r2SCAN on HSE06 geometries predicts that vanadium at an interstitial site in elemental silicon (charge 0, spin 5/2, about Td symmetry, nucleus: V with 10 Si at 2.49 to 2.73 Å, part of the defect and with the most spin) (remark: not checked against measurements; the ground state is unsure) has a ⁵¹V quadrupolar coupling constant of 0.00 MHz.